DFT results

Task: estimate the TPSS result for SrZrTeO6 in P312.
Answer: orientationally averaged effective hole mass (harmonic average) 5.580 mₑ and 50th-percentile optical transition energy 8.778 eV

Task: estimate the r²SCAN result for MgGaAlS3Se in Cc (remark: doubtful).
Answer: orientationally averaged effective hole mass (harmonic average) 1.028 mₑ

Task: estimate the DFT-LDA result for AgCN in R3m (remark: doubtful: it relaxed to a cell whose proportions differ from the given one's by over 8%).
Answer: orientationally averaged effective hole mass (harmonic average) 1.163 mₑ

Task: estimate the HSE result for Li2Ti7Nb6O30 in P3 (-4.5% uniaxial strain along [1-100], other dimensions held) (remark: doubtful).
Answer: orientationally averaged effective hole mass (harmonic average) 2.859 mₑ

Task: estimate the r2SCAN+D4 result for C2H12Ga2N2 in P21/c (at 1 gigapascals) (remark: doubtful).
Answer: orientationally averaged effective hole mass (harmonic average) 2.604 mₑ

Task: estimate the SCAN result for LiSeAsS in Cm (+1% biaxial strain in the (100) plane, other dimensions held).
Answer: orientationally averaged effective hole mass (harmonic average) 0.334 mₑ, total energy per atom referenced to zero strain 0.869 meV atom⁻¹ and mean in-plane stress (negative in compression) 0.920 GPa

Q: What does SCAN+rVV10 give for NaBaTiBiO6 in F-43m (-1% biaxial strain in the (001) plane) (remark: doubtful)?
A: The orientationally averaged effective hole mass (harmonic average) is 1.305 mₑ.

Task: estimate the GGA-PBEsol result for V2MoO8 in Cmm2.
Answer: orientationally averaged effective hole mass (harmonic average) 1.882 mₑ